Formula; Symmetry; System; Functional; Calculated minimum direct band gap [eV]
monoclinic Ge3TiO8; P2/m; on the lattice of Ge3SiO8; HSE06; 3.341